Computed values

O9 Ti1 V3 in Cc, #9 was studied in r²SCAN+U and HSE06, where its frequency of the highest polar LO mode equals 1018 cm^-1.
Within r2SCAN meta-GGA, CaGa2As2 in P63/mmc is found to have a frequency of the highest polar LO mode of 256 cm^-1.
Within r²SCAN+U and HSE06, Mn1 O6 Sn1 Y2 in R3, #146 is found to have a frequency of the highest polar LO mode of 649 cm^-1.
SrVO(PO4) in C2/c was studied in r²SCAN+U and HSE06, where its frequency of the highest polar LO mode equals 1099 cm^-1.
Al2 B2 O7 Sn1 in R32, #155 was studied in r2SCAN meta-GGA, where its frequency of the highest polar LO mode equals 1385 cm^-1.
Within r2SCAN meta-GGA, H10 Mg3 Rb4 in Cmce, #64 is found to have a frequency of the highest polar LO mode of 1392 cm^-1.
Within r2SCAN meta-GGA, Mg3WN4 in Pmn21 is found to have a frequency of the highest polar LO mode of 917 cm^-1.
Within r²SCAN and r²SCAN+rVV10, ordered SnSe1.5S0.5 in Pm, #6 is found to have a frequency of the highest polar LO mode of 307 cm^-1.